First-principles data

Within r2SCAN, tetragonal AgLa2Pt (P4/mmm, no. 123) is found to have a states at the Fermi level per eV per atom of its element (La 5d) of 1.24, a states at the Fermi level per eV per atom of its element (La 4f) of 0.15, a states at the Fermi level per eV per atom of its element (Pt 5d) of 0.28 and a states at the Fermi level per eV per atom of its element (Ag 4d) of 0.082.
Ba3Al2Ge4 (C2/m) was studied in r2SCAN, where its states at the Fermi level per eV per atom of its element (Ba 5d) equals 0.33, its states at the Fermi level per eV per atom of its element (Al 3p) equals 0.12, its states at the Fermi level per eV per atom of its element (Ge 4s) equals 0.013 and its states at the Fermi level per eV per atom of its element (Ge 4p) equals 0.78.
Within r2SCAN, δ-tantalum(III) nitride is found to have a states at the Fermi level per eV per atom of its element (Ta 5d) of 0.58 and a states at the Fermi level per eV per atom of its element (N 2p) of 0.11.
Fe4Al3Si (P4/mmm) was studied in r2SCAN, where its states at the Fermi level per eV per atom of its element (Fe 3d) equals 0.61, its states at the Fermi level per eV per atom of its element (Al 3p) equals 0.11 and its states at the Fermi level per eV per atom of its element (Si 3p) equals 0.064.
Within r2SCAN, orthorhombic Ga5SnZn2 (Immm, no. 71) is found to have a states at the Fermi level per eV per atom of its element (Zn 3d) of 0.014, a states at the Fermi level per eV per atom of its element (Ga 4s) of 0.12, a states at the Fermi level per eV per atom of its element (Ga 4p) of 0.26, a states at the Fermi level per eV per atom of its element (Sn 5s) of 0.063 and a states at the Fermi level per eV per atom of its element (Sn 5p) of 0.52.
cubic AgInRhSc (F-43m, no. 216) was studied in r2SCAN, where its states at the Fermi level per eV per atom of its element (Sc 3d) equals 0.70, its states at the Fermi level per eV per atom of its element (Rh 4d) equals 0.61, its states at the Fermi level per eV per atom of its element (Ag 4d) equals 0.081, its states at the Fermi level per eV per atom of its element (In 5s) equals 0.054 and its states at the Fermi level per eV per atom of its element (In 5p) equals 0.54.
Nb6InGa (R-3) was studied in r2SCAN, where its states at the Fermi level per eV per atom of its element (Nb 4d) equals 1.39, its states at the Fermi level per eV per atom of its element (In 5s) equals 0.035, its states at the Fermi level per eV per atom of its element (In 5p) equals 0.35, its states at the Fermi level per eV per atom of its element (Ga 4s) equals 0.047 and its states at the Fermi level per eV per atom of its element (Ga 4p) equals 0.45.
Within r2SCAN, tetragonal CuMoRh2 (I4/mmm, no. 139) is found to have a states at the Fermi level per eV per atom of its element (Mo 4d) of 0.71, a states at the Fermi level per eV per atom of its element (Rh 4d) of 0.43 and a states at the Fermi level per eV per atom of its element (Cu 3d) of 0.15.
Within r2SCAN, Fe2IrSi (F-43m) is found to have a states at the Fermi level per eV per atom of its element (Fe 3d) of 0.44, a states at the Fermi level per eV per atom of its element (Ir 5d) of 0.40 and a states at the Fermi level per eV per atom of its element (Si 3p) of 0.15.
Within r2SCAN, YMg2Ga (P4/mmm) is found to have a states at the Fermi level per eV per atom of its element (Y 4d) of 0.87, a states at the Fermi level per eV per atom of its element (Ga 4s) of 0.009 and a states at the Fermi level per eV per atom of its element (Ga 4p) of 0.52.
Within r2SCAN+rVV10, monoclinic S2SiTe3Y6 (C2/m, no. 12) is found to have a states at the Fermi level per eV per atom of its element (Y 4d) of 0.61, a states at the Fermi level per eV per atom of its element (Si 3p) of 0.10, a states at the Fermi level per eV per atom of its element (Te 5s) of 0.005, a states at the Fermi level per eV per atom of its element (Te 5p) of 0.084 and a states at the Fermi level per eV per atom of its element (S 3p) of 0.045.
Within r2SCAN, monoclinic Sb2SiZr (Pm, no. 6) is found to have a states at the Fermi level per eV per atom of its element (Zr 4d) of 0.057, a states at the Fermi level per eV per atom of its element (Si 3p) of 0.021, a states at the Fermi level per eV per atom of its element (Sb 5s) of 0.003 and a states at the Fermi level per eV per atom of its element (Sb 5p) of 0.037.